First-principles data

With r2SCAN+rVV10, we obtain for Cs2PoSe in Pnma a mean Bader basin volume (Cs) of 40.1 Å³, a mean Bader basin volume (Po) of 53.2 Å³ and a mean Bader basin volume (Se) of 38.4 Å³. With r2SCAN, we obtain for ClF2LiPb in Cmcm a mean Bader basin volume (Li) of 3.3 Å³, a mean Bader basin volume (Pb) of 22.0 Å³, a mean Bader basin volume (Cl) of 32.1 Å³ and a mean Bader basin volume (F) of 15.1 Å³.